Calculated properties

[r²SCAN+U+rVV10] KNiAsCl6 (space group P312): nearest-neighbour bond length d(Ni–Cl) = 2.41 Å, nearest-neighbour bond length d(As–Cl) = 2.50 Å, nearest-neighbour bond length d(K–Cl) = 3.07 Å